Computed values

Crystal, Symmetry, Method, Remark, Result
rhombohedral ordered CdTe0.75Se0.25, R3m, r2SCAN + spin-orbit coupling, "The undoped crystal's own electrons and holes change the coefficient by 10 μV/K or more up to 10¹⁹ per cm³ at 900 K, and the second set's often at heavier doping and lower temperature too. Those values hang on the gap, and on giving electrons and holes the same relaxation time. r2SCAN usually makes a gap too narrow. HSE06 gives these bands a gap of 0.91 eV", "Sa (undoped, 300 K) -369 μV K⁻¹; Sa (undoped, 600 K) -246 μV K⁻¹; Sa (undoped, 900 K) -189 μV K⁻¹; thermopower S (undoped, c direction, 300 K) -997 μV K⁻¹; thermopower S (undoped, c direction, 600 K) -534 μV K⁻¹; thermopower S (undoped, c direction, 900 K) -365 μV K⁻¹"
triclinic AgScCr2O8·2H2O, P-1, r2SCAN + spin-orbit coupling, "The undoped crystal's own electrons and holes change the coefficient by 10 μV/K or more up to 10¹⁸ per cm³ at 900 K, and the second set's often at heavier doping and lower temperature too. Those values hang on the gap, and on giving electrons and holes the same relaxation time. r2SCAN usually makes a gap too narrow. HSE06 gives these bands a gap of 2.81 eV; The holes are so heavy that they may hop rather than move in bands, which the calculation assumes", Seebeck coefficient S of the undoped material in its most conductive direction at 900 K -906 μV K⁻¹; intrinsic Seebeck coefficient along the second most conductive axis at 900 K -489 μV K⁻¹; intrinsic Seebeck coefficient along the least conductive principal axis at 900 K -687 μV K⁻¹
SrYAgS3, C2/m, HSE06 + spin-orbit coupling, -, Seebeck coefficient α at 900 K without doping -257 μV K⁻¹
orthorhombic Al2Ca5Sb6, Pbam, r2SCAN + spin-orbit coupling, "The undoped crystal's own electrons and holes change the coefficient by 10 μV/K or more up to 10¹⁹ per cm³ at 600 K and up to 10²⁰ at 900 K, and the second set's often at heavier doping and lower temperature too. Those values hang on the gap, and on giving electrons and holes the same relaxation time. r2SCAN usually makes a gap too narrow. HSE06 gives these bands a gap of 0.55 eV", "thermopower S (undoped, c direction, 300 K) 170 μV K⁻¹; thermopower S (undoped, c direction, 600 K) 141 μV K⁻¹; thermopower S (undoped, c direction, 900 K) 138 μV K⁻¹"
TaO2, Pbca, r2SCAN + spin-orbit coupling, "The undoped crystal's own electrons and holes change the coefficient by 10 μV/K or more up to 10²¹ per cm³ at 300 K, up to 10²¹ at 600 K and up to 10²¹ at 900 K, and the second set's often at heavier doping and lower temperature too. Those values, of which some even have their sign reversed, hang on the overlap, and on giving electrons and holes the same relaxation time. r2SCAN can close a real gap. HSE06 gives these bands a gap of 0.45 eV", "thermopower S (undoped, c direction, 300 K) -92 μV K⁻¹; thermopower S (undoped, c direction, 600 K) -108 μV K⁻¹; thermopower S (undoped, c direction, 900 K) -111 μV K⁻¹"
gray arsenic, -, HSE06 + spin-orbit coupling, -, Seebeck coefficient α at room temperature without doping 9 μV K⁻¹; Seebeck coefficient α at 600 K without doping 15 μV K⁻¹; Seebeck coefficient α at 900 K without doping 14 μV K⁻¹
orthorhombic As2CaSrZn, Cmc21, HSE06 + spin-orbit coupling, -, "Sa (undoped, 600 K) -659 μV K⁻¹; Sa (undoped, 900 K) -470 μV K⁻¹; b-axis Seebeck coefficient αb (undoped, T = 600 K) 164 μV K⁻¹; b-axis Seebeck coefficient αb (undoped, T = 900 K) 177 μV K⁻¹; thermopower S (undoped, c direction, 600 K) 337 μV K⁻¹; thermopower S (undoped, c direction, 900 K) 161 μV K⁻¹"
monoclinic IrSSn, P21/c, HSE06 + spin-orbit coupling, -, Seebeck coefficient S of the undoped material in its most conductive direction at 600 K 440 μV K⁻¹; Seebeck coefficient S of the undoped material in its most conductive direction at 900 K 303 μV K⁻¹; intrinsic Seebeck coefficient along the second most conductive axis at 600 K -178 μV K⁻¹; intrinsic Seebeck coefficient along the second most conductive axis at 900 K -118 μV K⁻¹; intrinsic Seebeck coefficient along the least conductive principal axis at 600 K -229 μV K⁻¹; intrinsic Seebeck coefficient along the least conductive principal axis at 900 K -166 μV K⁻¹